Ca$_2$Zn$_4$S$_5$Se in P3m1, trigonal by r²SCAN (remark: without LO-TO splitting) => highest optical phonon frequency at Γ 386 cm-1
Pb$_3$ZnS$_4$ in P4/mmm, tetragonal, cell parameters taken from Pb$_3$SnS$_4$ by GGA-PBEsol (remark: without LO-TO splitting) => highest optical phonon frequency at Γ 302 cm-1
VS2 in R-3m, -0.8% biaxial strain in the (0001) plane by HSE06+D3(BJ) => computed E$_{gap}$ 0.00 eV
Na2ZnSnCl6 in R3 by r²SCAN => mean atomic volume 24.9 Å3/atom
FeAlGe in P4/nmm, tetragonal by HSE => mean atomic volume 14.0 Å3/atom
BaCa$_3$O$_4$ in P4/mmm, tetragonal by r²SCAN => m$_h$* (harmonic average over directions) 0.759 m_0
KReCl$_6$ in R$\bar{3}$, rhombohedral by GGA-PBEsol => polycrystalline shear wave velocity 1.156 km s⁻¹, Debye temperature from elastic constants 131.0 K
A15 Cr$_3$Si by r²SCAN (remark: without LO-TO splitting) => highest optical phonon frequency at Γ 430 cm-1